According to PBE0@PBE, the (001) face of TaAlO<sub>4</sub> (C2/m) (12.4 Å slab) has a theoretical E<sub>gap</sub> of 6.52 eV.